DFT results

At the r2SCAN+D3(BJ) level, monoclinic C₈H₁₂ (#15) (at 6 GPa) shows an average electron effective mass of 0.98 m_0.